- ruthenium in P6_3/mmc, no. 194, cleavage fracture on a (0001) plane decorated with Ag_Ru substitutional defects, 3.95 Ag per nm² or 1 per 4 primitive cells of the plane, neutral cell, cut between atomic planes 2.13 Å apart: DFT (r2SCAN) energy per unit area to pull the two half-crystals rigidly apart by 2.2 Å 4.521 J m⁻², rigid separation energy in the large-separation limit 4.941 J m⁻²
- CuPd in Pm-3m, no. 221, (100) cleavage, cut between atomic planes 1.49 Å apart, with Cu outermost on one side and Pd on the other: DFT (r2SCAN) energy per unit area to pull the two half-crystals rigidly apart by 1.05 Å 1.949 J m⁻², energy per unit area to pull the two half-crystals rigidly apart by 1.4 Å 2.562 J m⁻², energy per unit area to pull the two half-crystals rigidly apart by 1.9 Å 3.145 J m⁻², energy per unit area to pull the two half-crystals rigidly apart by 2.6 Å 3.549 J m⁻², energy per unit area to pull the two half-crystals rigidly apart by 3.6 Å 3.735 J m⁻², rigid separation energy in the large-separation limit 3.787 J m⁻²
- molybdenum in Im-3m, no. 229, cleavage fracture on a (100) plane decorated with Ag_Mo substitutional defects, 2.52 Ag per nm² or 1 per 4 primitive cells of the plane, neutral cell, cut between atomic planes 1.58 Å apart: DFT (r2SCAN) (remark: r2SCAN probably overstates the clean faces' magnetism) rigid separation energy in the large-separation limit 6.387 J m⁻²
- aluminum nitride in F-43m, no. 216, (100) cleavage, cut between atomic planes 1.09 Å apart, with N outermost on one side and Al on the other: DFT (r2SCAN) (remark: may depend on the slab's thickness) rigid separation energy in the large-separation limit 11.722 J m⁻²
- strontium oxide in Fm-3m, no. 225, (211) cleavage, cut between atomic planes 1.05 Å apart, with Sr and O outermost on both sides: DFT (r2SCAN) energy per unit area to pull the two half-crystals rigidly apart by 1.05 Å 1.838 J m⁻², energy per unit area to pull the two half-crystals rigidly apart by 1.4 Å 2.583 J m⁻², energy per unit area to pull the two half-crystals rigidly apart by 1.9 Å 3.446 J m⁻², energy per unit area to pull the two half-crystals rigidly apart by 2.6 Å 4.250 J m⁻², energy per unit area to pull the two half-crystals rigidly apart by 3.6 Å 4.817 J m⁻², rigid separation energy in the large-separation limit 5.059 J m⁻²
- silicon carbide in P6_3mc, no. 186, (10-14) cleavage, 4H polytype, cut between atomic planes 0.16 Å apart, with Si outermost on one side and C on the other: DFT (r2SCAN) (remark: may depend on the slab's thickness) rigid separation energy in the large-separation limit 9.409 J m⁻²
- lead telluride in Fm-3m, no. 225, (111) cleavage, cut between atomic planes 1.89 Å apart, with Te outermost on one side and Pb on the other: DFT (r2SCAN) (remark: may depend on the slab's thickness) rigid separation energy in the large-separation limit 2.121 J m⁻²